Computed values

Within r²SCAN on r²SCAN+rVV10 geometries, a free-standing (101) film of 6 cation layers cut from tetragonal (P42/nmc) ZrO2 (indexed on a 3.6 × 3.6 × 5.2 Å cell, bare, doped with 1 Ti for Zr per 45 Å² cell, dopants in the outermost cation layer) (remark: the same calculation in r2SCAN+rVV10 missed its lab check) is found to have a segregation energy ΔE_seg with respect to the slab's middle layers (negative values favour segregation) of -0.061 eV per Ti.
a free-standing (-111) slab of monoclinic (P21/c) HfO2 with 6 cation layers (bare, doped with 1 Ti for Hf per 44 Å² cell, dopants in the outermost cation layer) was studied in r²SCAN on r²SCAN+rVV10 geometries (remark: the same calculation in r2SCAN+rVV10 missed its lab check), where its segregation energy ΔE_seg with respect to the slab's middle layers (negative values favour segregation) equals -0.258 eV per Ti.
a free-standing (-111) film of 6 cation layers cut from monoclinic (P21/c) Hf0.5Zr0.5O2 (Hf and Zr in alternate planes, bare, doped with 1 Ti for Hf per 44 Å² cell, dopants in the second cation layer) was studied in r²SCAN on r²SCAN+rVV10 geometries (remark: the same calculation in r2SCAN+rVV10 missed its lab check), where its segregation energy ΔE_seg with respect to the slab's middle layers (negative values favour segregation) equals 0.021 eV per Ti.